We ran r²SCAN on intermetallic LiCuBe6Al (space group R3m, rhombohedral) and found that its magnetic moment is 0.00 μB/atom.

When SnHgCu2Se2S2 (space group C2, monoclinic) is calculated with r²SCAN, the magnetic moment is 0.00 μB/atom.